Calculated properties

Crystal & Space group & System & Method & Remark & Result \\
\hline
Zr2PbC & P63/mmc & (11-20) surface, 6.7 Å film & GGA-PBEsol & - & surface energy 2.02 J/m2 \\
trigonal ZnCd₃S₂Te₂ & P3m1 & - & MACE-MPA-0+D3(BJ) (machine-learned potential) & - & elastic constant C44 10.45 GPa; Poisson's ratio (Hill average) 0.372; longitudinal speed of sound in a polycrystal 3.501 km/s; transverse speed of sound in a polycrystal 1.579 km/s; elastic Debye temperature 173.8 K \\
tetragonal InCu₂Au & I4̄m2 & neutral In_Au defect, 36-atom supercell, referenced to the pure elements & GGA-PBEsol & - & formation energy 0.80 eV \\
NiAs-type niobium(II) sulfide(112̄0) surface & P6₃/mmc & thickness t = 6.5 Å & MACE-MPA-0 (machine-learned potential) & - & surface energy 0.95 J/m2 \\
Na2ThAg2Se4 & C2/m & K substituting for Na, 1 in 8 & HISS & - & calculated widest gap near the Fermi level 2.330 eV; calculated gap between filled and empty levels 2.330 eV \\
monoclinic Ga₃In₅Te₄Se₄ & Cm & - & DFT-LDA & doubtful: the gap is so narrow that the bands may be inverted & hole mass (harmonic mean over directions) 0.262 m_e \\
tetragonal Ga₂Os₂LaC & P4/mmm & - & HSEsol+SOC & - & calculated band gap 0.00 eV \\
monoclinic ZnSn₂Mg₃O₆ & Pm & - & DFT-LDA & - & calculated widest gap near the Fermi level 1.786 eV; calculated gap between filled and empty levels 1.786 eV \\
cubic CuIrSc₂ & Fm3̄m & W_Sc defect, 1-in-16 replacement & PET-OMat-S (machine-learned potential) & - & substitution energy 2.28 eV \\
trigonal Al₈NbPt₆ & P3̄1m & large pair separation & r²SCAN & - & density of states within about 0.4 eV of the Fermi level 0.299 states/eV per atom; interaction energy of the pair (negative for attraction) -0.063 eV \\
orthorhombic Ga₂AlCo₃Mn₃Ta₃ & Imm2 & - & GGA-PBEsol & - & shear modulus (Hill average) 120.7 GPa; Young's modulus (Hill average) 308.6 GPa; highest zone-centre vibration of the computed cell 349.2 cm⁻¹; energy of mixing from TaMnCoGa and TaMnCoAl in the F-43m structure -0.828 meV/atom; Poisson's ratio (Hill average) 0.279; longitudinal speed of sound in a polycrystal 5.850 km/s \\
hexagonal PdLaAs & P6₃/mmc & Zn_As defect, 1-in-8 replacement & MACE-MPA-0 (machine-learned potential) & - & substitution energy 2.13 eV \\